Simulation summary

| formula | space group | theory | cell parameter a [Å] | c-axis lattice parameter [Å] |
|---|---|---|---|---|
| CaAg2Ga2 | P4/nmm | DFT-r2SCAN | 4.325 | 10.98 |